crystal; symmetry; system; method; remark; result
ZrGa2Al3; -; (001) film, about 12 Å thick (on the ordered crystal's own axes), with Ge for the outermost Al; HISS; -; average DOS within approximately ±0.2 eV of the Fermi level 0.333 states/eV per atom
MnZnGa2; No. 123; Cu_Zn, 1 in 8; HSE06; -; "average DOS within approximately ±0.4 eV of the Fermi level 0.227 states/eV per atom; total magnetic moment per cell 0.000 μB; max. atomic spin moment ms 4.123 μB"
Pd4AgSn; No. 12; -; HSE06; -; calculated band gap Eg 0.00 eV
SrAlSiH; -; (11-20) film, about 8 Å thick; PBEsol; -; EA 3.57 eV
La6TiNbBi10; P-31m; -; vdW-DF2; doubtful: it includes the strain energy of another functional's geometry; alloy formation enthalpy from the P63/mcm parent compounds La3TiBi5 and La3NbBi5 -0.282 meV/atom
ZrNbMn4; No. 164; -; HSE06; -; "average DOS within approximately ±0.4 eV of the Fermi level 0.519 states/eV per atom; electron spin polarization in an energy window around EF -9.30 %; max. atomic spin moment ms 3.780 μB"
Hf4GePN2; P-6m2; (11-20) surface, 8.2 Å film; r²SCAN; -; "average nearest-neighbor distance 2.290 angstrom; film thickness measured between the outermost atomic centers 7.228 angstrom; min. internuclear distance 2.118 angstrom"
Ti2Cr2GaS8; Imm2; -; PBEsol+DMFT; -; "largest long-lived d-shell local moment in the paramagnetic state 3.000 μB; instantaneous d-shell moment (maximum over sites) 3.248 μB"